{"compound": "amorphous SiO2 with 4.1 OH per nm²", "system": "reaction Ru(chd)(CO)3 → Ru(chd)(CO)2* + CO (Ru(chd)(CO)3 = tricarbonyl(1,3-cyclohexadiene)ruthenium) at a full inhibitor layer of (dimethylamino)trimethylsilane (bound by SiMe3(NMe2) + H* → SiC3H9* + C2H7N; 2.8 per nm²), 1.45 nm² cell, gas at 10 Pa", "method": "transition-state theory on rev-vdW-DF2//r²SCAN+rVV10", "remark": "not checked against measurements; a product has no bond to the surface, and might desorb; from a constrained structure, not a true saddle; one patch of a glass that a learned potential made; the slab has a lower form; with estimated vibrations", "log10 of the net rate per site in s⁻¹ at 150 °C, for this reaction in the absence of competing ones": -22.4, "log10 of the net rate per site in s⁻¹ at 250 °C, for this reaction in the absence of competing ones": -18.2, "log10 of the net rate per site in s⁻¹ at 350 °C, for this reaction in the absence of competing ones": -15.3}